DFT results

[r2SCAN+rVV10] BiY6As5 (C2/m): V/N = 25.5 Å³/atom